Task: estimate the SevenNet-l3i5 (machine-learned potential) result for the point defect Rh_Ru⁰ (site 1 of 3) in Y₄Ru₃Rh [#123] (32-atom cell, from the pure elements).
Answer: E_form -1.17 eV

Task: estimate the r2SCAN+rVV10 result for a neutral Cd vacancy (next to 4 Te) in Cd3Hg3S2Te4 [Pm] (24-atom cell, from the pure elements) (remark: doubtful).
Answer: E_form 2.12 eV

Q: What does DFT (r2SCAN) give for a neutral As-on-P antisite (site 2 of 4) in Ga2PAs [P1] (32-atom cell, from the pure elements)?
A: The E_form is 0.14 eV.

Q: What does DFT (r2SCAN) give for the point defect Siᵢ⁰ in ordered Ge₀.₈₇₅Si₀.₁₂₅ [#115] (32-atom cell, Si-rich) (remark: doubtful)?
A: The E_form is 4.46 eV.

Task: estimate the hybrid DFT (HSE06) result for the point defect V_In⁰ (12-fold site) in ZrIrIn₅ [#123] (28-atom cell, from the pure elements) (remark: doubtful: it includes the strain energy of another functional's geometry).
Answer: E_form 0.45 eV

Q: What does DFT (LDA) give for the point defect V_Mg⁰ (site 4 of 4) in Mg₇In₄Sn [#164] (48-atom cell, from the pure elements) (remark: doubtful: it includes the strain energy of another functional's geometry)?
A: The E_form is 1.05 eV.

Task: estimate the SevenNet-0 (machine-learned potential) result for the point defect V_Zn⁰ (site 4 of 5) in ordered ZnS₀.₅Se₀.₃₇₅Te₀.₁₂₅ [#25] (32-atom cell, from the pure elements).
Answer: E_form 2.61 eV

Q: What does PET-OMat-S (machine-learned potential) give for the point defect Znᵢ⁰ in MgZn₂SeTe₂ [#156] (24-atom cell, from the pure elements)?
A: The E_form is 1.78 eV.

Task: estimate the DFT-PBEsol result for a neutral Y-on-Pd antisite (13-fold site) in CaYPd8B2 [P-31m] (36-atom cell, from the pure elements).
Answer: E_form 0.98 eV

Task: estimate the DFT (r2SCAN) result for a neutral Cu interstitial in InCr4CoSe8 [F-43m] (28-atom cell, from the pure elements) (remark: doubtful: it includes the strain energy of another functional's geometry).
Answer: E_form 1.41 eV

Task: estimate the MACE-MPA-0 (machine-learned potential) result for the point defect V_In⁰ in Sc₃InO [#221] (35-atom cell, from the pure elements).
Answer: E_form 3.27 eV

Q: What does r2SCAN+D3(BJ)-ATM give for the point defect Zn_La⁰ (12-fold site) in La₃ScZn₄ [#123] (32-atom cell, from the pure elements) (remark: doubtful)?
A: The E_form is 0.26 eV.

Task: estimate the GAM result for a neutral Se vacancy in Tl2HgSe2 [P21/c] (30-atom cell, from the pure elements) (remark: doubtful: it includes the strain energy of another functional's geometry).
Answer: E_form 0.16 eV

Q: What does DFT (r2SCAN) give for the point defect V_O⁰ in AcCuTeO₆ [#149] (27-atom cell, from the pure elements) (remark: doubtful: two programs disagree under PBEsol)?
A: The E_form is 2.33 eV.

Q: What does DFT (r2SCAN) give for the point defect Inᵢ⁰ in MgInBi [#216] (24-atom cell, from the pure elements) (remark: doubtful)?
A: The E_form is 1.09 eV.

Task: estimate the DFT-PBEsol result for the point defect V_As⁰ (next to 4 Ga) in ordered Ga₀.₈₇₅Al₀.₁₂₅As₀.₂₅Sb₀.₇₅ [#8] (32-atom cell, from the pure elements).
Answer: E_form 2.60 eV

Q: What does hybrid DFT (HSE06) give for a neutral Au vacancy (site 1 of 5) in PtAu15 [P-6m2] (32-atom cell, Pt-rich) (remark: doubtful: it includes the strain energy of another functional's geometry)?
A: The E_form is 0.37 eV.

Task: estimate the optB88-vdW result for the point defect Nᵢ⁰ in Th₃N₄ [#166] (28-atom cell, N-rich) (remark: doubtful: it includes the strain energy of another functional's geometry).
Answer: E_form 1.99 eV

Task: estimate the PBEsol+D3(BJ) result for the point defect V_Cd⁰ in CdZn₂Se₃ [#119] (30-atom cell, from the pure elements) (remark: doubtful: it includes the strain energy of another functional's geometry).
Answer: E_form 3.24 eV

Q: What does BLYP give for a neutral Sr vacancy in Cs2SrCdCl6 [Fm-3m] (40-atom cell, from the pure elements) (remark: doubtful: it includes the strain energy of another functional's geometry)?
A: The E_form is 9.24 eV.

Task: estimate the hybrid DFT (HSE06) result for the point defect Caᵢ⁰ in Ca₂VMnO₇ [#8] (33-atom cell, from the pure elements).
Answer: E_form -4.48 eV

Task: estimate the r2SCAN+SOC result for the point defect Hᵢ⁰ in Nb₂Ti₃C₅ [#12] (30-atom cell, from the pure elements) (remark: doubtful: it includes the strain energy of another functional's geometry).
Answer: E_form 1.28 eV

Q: What does PET-MAD-S 1.6 (machine-learned potential) give for the point defect V_Au⁰ (site 2 of 3) in Sr₂Au₄AgSn₃ [#115] (30-atom cell, from the pure elements)?
A: The E_form is 0.70 eV.

Q: What does DFT (r2SCAN) give for the point defect V_In⁰ in BaInP [#129] (24-atom cell, from the pure elements)?
A: The E_form is 1.70 eV.